First-principles data

A V_N⁰ center (next to 3 Ge and 1 Zn) in rhombohedral zinc germanium nitride (space group No. 160) (cell size N_atoms = 28) was studied in DFT (r2SCAN), where its average outward movement of the atoms coordinating the defect site equals -0.027 Å and its maximum displacement of a host atom from its unrelaxed position equals 0.065 Å.

Within r2SCAN+rVV10, the (100) surface of Co3PtPd2 (space group C2/m) (16.4 Å film) is found to have a net magnetization of 1.18 μ_B/atom.

Within EAM (force field), a trigonal Co-Pt-Ni compound CoPt₂Ni₃(112̄0) slab (space group No. 156) (slab thickness = 3.9 Å) is found to have a surface energy γ of 2.50 J m-2.

a rhombohedral Co-Pd compound Co₄Pd(101̄1) slab (space group No. 166) (slab thickness = 8.8 Å) was studied in hybrid DFT (HSE06), where its calculated Eg equals 0.00 eV.

A (100)-oriented surface of orthorhombic CaSn₄Se₆ (calcium tin selenide) (space group No. 35) (slab thickness = 8.7 Å) was studied in PBEsol+D3, where its electronic DOS in a window of about ±0.2 eV centered on the Fermi energy equals 0.429 states/eV per atom.

Within DFT (PBEsol), CsSrCaO6I (space group R3) is found to have a V/N of 16.9 Å^3/atom.

A two-dimensional crystal of monoclinic SnI₂O₆F₂ (space group No. 4) (2-layer-thick film) was studied in HSE06+D3, where its ⟨dNN⟩ equals 1.855 Å, its out-of-plane distance between the outermost atoms equals 7.703 Å and its avg. interlayer spacing equals 5.051 Å.

Within DFT (PBEsol), a rhombohedral Sr-Ni-Al compound SrNiAl₂(112̄0) slab (space group No. 160) (slab thickness = 10.5 Å) is found to have a WF of 3.56 eV.

A (112̄0)-oriented surface of trigonal CsLiTiF₆ (cesium lithium titanium fluoride) (space group No. 149) (slab thickness = 10.6 Å) was studied in PET-MAD-S 1.6 (machine-learned potential), where its surface energy γ equals 0.56 J m-2.

cubic KNa₃Nb₄O₁₂ (potassium sodium niobium oxide) (space group No. 229) was studied in mBJ (remark: doubtful), where its directionally averaged hole effective mass (harmonic mean) equals 1.833 m_0.

Within DFT (r2SCAN), a (100)-oriented surface of tetragonal RbNaO (rubidium sodium oxide) (space group No. 129) (slab thickness = 6.1 Å) is found to have a surface energy γ of 0.50 J m-2.

Within DFT (r2SCAN), orthorhombic lead orthosilicate (space group No. 62) is found to have a formation energy per atom of -2.07 eV per atom. In the lab, Pb2SiO4 (phase not stated) shows a formation enthalpy of -1309 kJ/mol (crystalline state).

Within HISS, cubic Sc-Co-Ga compound ScCoGa₃ (space group No. 221) is found to have an electronic DOS in a window of about ±0.4 eV centered on the Fermi energy of 0.249 states/eV per atom.

Within PET-MAD-S 1.6+D3(BJ) (machine-learned potential), a two-dimensional crystal of orthorhombic WMoS₄ (tungsten molybdenum sulfide) (space group No. 35) (3-layer-thick film) is found to have a cleavage energy of 0.50 J m-2.

The (001) surface of rock-salt YSe (space group Fm-3m) (11.4 Å film) was studied in PET-OMAD-S (machine-learned potential), where its surface energy γ equals 0.49 J m-2.

Within r2SCAN+rVV10, a Cl_Te center (3-fold site) in rhombohedral Fe₃Te₄ (iron telluride) (space group No. 148) (1 of 16 replaced) (remark: doubtful: it includes the strain energy of another functional's geometry) is found to have a substitutional energy of -0.92 eV.

orthorhombic Mn-Fe-Co compound Mn₅FeCo₆ (space group No. 65) was studied in DFT (PBEsol) (remark: without LO-TO splitting), where its highest optical phonon frequency at Γ equals 316 1/cm.

A (100)-oriented surface of orthorhombic ZrNiSi₂ (zirconium nickel silicide) (space group No. 63) (slab thickness = 9.2 Å) was studied in HISS, where its calculated Eg equals 0.00 eV.

Within DFT (PBEsol), a (101)-oriented slab of Co₂Sr₃O₄Cl₂ (thickness ≈ 8 Å, Ni substituted for the outermost Co) is found to have a calculated Eg of 0.00 eV.

Within DFT (PBEsol), the (001) surface of Au8ZnAl2 (space group P-1) (6.6 Å film) is found to have a WF of 4.82 eV.

Within r2SCAN+SOC, a Ti_Zr center (site 1 of 2) in monoclinic HfZr₄C₅ (hafnium zirconium carbide) (space group No. 12) (1 of 12 replaced) (remark: doubtful: it includes the strain energy of another functional's geometry) is found to have a substitutional energy of 0.56 eV.

The (100) surface of Nb2W6Mo3 (space group C2/m) (14.2 Å film) was studied in DFT (r2SCAN), where its WF equals 4.18 eV.

A (101)-oriented surface of tetragonal CeNiSb₂ (cerium nickel antimonide) (space group No. 129) (slab thickness = 11.8 Å) was studied in DFT (PBEsol), where its electronic DOS in a window of about ±0.2 eV centered on the Fermi energy equals 1.903 states/eV per atom.

A (001)-oriented surface of cubic Mo₃Zn₂N (molybdenum zinc nitride) (space group No. 213) (slab thickness = 6.7 Å) was studied in vdW-DF-C09 (remark: doubtful: it includes the strain energy of another functional's geometry), where its surface energy γ equals 3.14 J m-2.